Simulation summary

DFT (r2SCAN) run on monoclinic Na2CeTiS4 in P2/m, #10 finished: nearest neighbours (Ti–S) = 2.57 Å, nearest neighbours (Ce–S) = 2.80 Å, nearest neighbours (Na–S) = 2.81 Å
DFT (r2SCAN) run on quaternary Heusler MnFeCoGe finished: nearest neighbours (Fe–Ge) = 2.46 Å, nearest neighbours (Mn–Co) = 2.46 Å, nearest neighbours (Mn–Fe) = 2.46 Å
r2SCAN+rVV10 run on C9H14ClN3O3 in P21 finished: nearest neighbours (H–O) = 0.98 Å, nearest neighbours (H–N) = 1.02 Å, nearest neighbours (C–H) = 1.08 Å, nearest neighbours (C–O) = 1.23 Å, nearest neighbours (C–N) = 1.31 Å, nearest neighbours (H–Cl) = 2.04 Å
r2SCAN+rVV10 run on Ba5Sn2P6 in Pbam finished: nearest neighbours (Sn–P) = 2.51 Å, nearest neighbours (Ba–P) = 3.16 Å
r2SCAN+rVV10 run on triclinic C14H6Dy2K2O18 in P-1, #2 finished: nearest neighbours (H–O) = 0.98 Å, nearest neighbours (H–C) = 1.09 Å, nearest neighbours (C–O) = 1.25 Å, nearest neighbours (C–C) = 1.39 Å, nearest neighbours (Dy–O) = 2.32 Å, nearest neighbours (K–O) = 2.69 Å
DFT (r2SCAN) run on Co(IO3)2 in P21 finished: nearest neighbours (I–O) = 1.82 Å, nearest neighbours (Co–O) = 2.06 Å
DFT (r2SCAN) run on hexagonal Zr4SnSbN2 in P-6m2, #187 finished: nearest neighbours (Zr–N) = 2.29 Å, nearest neighbours (Zr–Sb) = 2.96 Å, nearest neighbours (Zr–Sn) = 3.07 Å
DFT (r2SCAN) run on tetragonal Ba2RhPt3Ge4 in P-4m2, #115 finished: nearest neighbours (Pt–Ge) = 2.54 Å, nearest neighbours (Rh–Ge) = 2.54 Å, nearest neighbours (Ba–Ge) = 3.40 Å
r2SCAN+U run on A-site-ordered perovskite CaCu3Fe4O12 in Im-3, #204 finished: nearest neighbours (Cu–O) = 1.86 Å, nearest neighbours (Fe–O) = 1.98 Å, nearest neighbours (Ca–O) = 2.61 Å
DFT (r2SCAN) run on tetragonal ScMgRh4Al2 in P4/mmm, #123 finished: nearest neighbours (Mg–Rh) = 2.63 Å, nearest neighbours (Rh–Al) = 2.63 Å, nearest neighbours (Sc–Rh) = 2.66 Å
DFT (r2SCAN) run on orthorhombic Ag3Au4Ga in Immm, #71 finished: nearest neighbours (Au–Ga) = 2.61 Å, nearest neighbours (Ag–Ga) = 2.82 Å, nearest neighbours (Ag–Ag) = 2.86 Å, nearest neighbours (Ag–Au) = 2.86 Å
r2SCAN+rVV10 run on rhombohedral NaTlSr2Br6 in R3, #146 finished: nearest neighbours (Na–Br) = 2.97 Å, nearest neighbours (Sr–Br) = 3.00 Å, nearest neighbours (Tl–Br) = 3.20 Å
DFT (r2SCAN) run on monoclinic Ba4Sr4Ca3 in C2/m, #12 finished: nearest neighbours (Sr–Sr) = 3.99 Å, nearest neighbours (Sr–Ca) = 4.00 Å, nearest neighbours (Ba–Sr) = 4.18 Å, nearest neighbours (Ba–Ca) = 4.19 Å
r2SCAN+rVV10 run on hexagonal LaAg3(CN)6·3H2O in P63/mcm, #193 finished: nearest neighbours (O–H) = 0.97 Å, nearest neighbours (C–N) = 1.16 Å, nearest neighbours (Ag–C) = 2.04 Å, nearest neighbours (La–O) = 2.48 Å
DFT (r2SCAN) run on B20 RhSi in P213 finished: nearest neighbours (Rh–Si) = 2.48 Å
r2SCAN+rVV10 run on orthorhombic LiBaNpTe3 in Cmcm, #63 finished: nearest neighbours (Li–Te) = 2.75 Å, nearest neighbours (Np–Te) = 3.13 Å, nearest neighbours (Ba–Te) = 3.47 Å